First-principles data

Compound & Space group & Case & Method & Remark & Result & lab value \\
\hline
BaReO3 & Pm-3m & bismuth substituting for rhenium, 25% Bi substitution & AM05 & doubtful & density of states within about 0.4 eV of the Fermi level 0.453 states/eV per atom & - \\
Y5Ir3 & P4/ncc & - & PET-MAD-S 1.6 (machine-learned potential) & - & formation energy -0.85 eV per atom & - \\
Na6ZnGa2 & C2/m & - & GGA-PBEsol & - & volume 26.1 Å³ per atom & - \\
Hf3SSe5 & R3 & - & r²SCAN+D3(BJ) & - & formation energy -1.62 eV per atom & - \\
BN & - & C substituting for N in a sheet, 1 in 16 & HSE06 & - & electron affinity 4.19 eV & - \\
platinum & Fm-3m & (001) face, 9.9 Å thick layer & LDA & - & work function 6.08 eV & Pt (Fm-3m): work function = 5.4 eV (approximate) \\
InGaAlAs3 & P3m1 & neutral gallium-on-aluminum antisite defect, 24-atom simulation cell, with respect to the elemental phases & GGA-PBEsol & - & formation energy 0.26 eV & - \\
In5P4As & Cm & S substituting for P (site 3 of 4), 1 in 12 & GGA-PBEsol & doubtful & substitution energy -0.09 eV & - \\
ordered GaTe0.5Se0.5 & P63mc & two-dimensional crystal, 1-layer & PBE+D3(BJ) & - & hole mass (harmonic mean over directions) 0.192 m_e & - \\
ordered AlP0.5As0.5 & R3m & (11-20) face, 7.9 Å thick layer & HSEsol & - & computed smallest direct gap 2.280 eV & - \\
CoRhAl4 & R-3m & - & GGA-PBE & - & lattice constant a 4.064 Å; lattice constant c 20.06 Å; density 4.686 g/cm³; mean distance to the nearest neighbour 2.446 Å; shortest distance between two atoms 2.407 Å & - \\
SnPtS2Se2 & P2/m & - & HSE06@PBE & - & computed widest gap near the Fermi level 1.265 eV; computed gap between filled and empty levels 1.265 eV & - \\
GeSc2SeTe3 & Imm2 & (010) face, 8.7 Å thick layer & HSE06 & - & electron affinity 3.84 eV & - \\
Mg2Zn2SiGeS8 & C2/m & - & HSE06 & - & computed widest gap near the Fermi level 0.943 eV; computed gap between filled and empty levels 0.943 eV & - \\
FeTi2S2Se2 & C2/m & - & GGA-PBE & - & density of states within about 0.2 eV of the Fermi level 0.563 states/eV per atom & - \\
hcp thallium & - & (0001) face, 5.6 Å thick layer & CHGNet 0.3.0 (machine-learned potential) & - & surface energy 0.17 J/m² & Tl (phase not stated): mean surface energy = 0.56 J/m² (553 K) \\